Simulation summary

| Formula | Space group | Case | Functional | Phonon-limited TCR at 300 K (r2SCAN, including any SOC correction) [% per K] |
|---|---|---|---|---|
| AlB$_{4}$Hf | No. 191 | spin-orbit: if heavy | Ziman's formula (on r2SCAN's electron-phonon coupling, with PBEsol's spin-orbit correction) | 0.512 |